HSE06 predicts that F3 Rb1 Sr1 [R3c] has a computed band gap E$_g$ of 8.20 eV.

r2SCAN+U predicts that Rb$_4$CrO(CO$_3$)$_2$(HCO$_3$) [Pm] has a maximum local magnetic moment of 2.24 μB, a spontaneous magnetization of 0.00 T and a magnetic energy difference ΔE = E$_{other}$ − E$_{FM}$ (lowest-energy other order) of -131.6 meV per magnetic atom.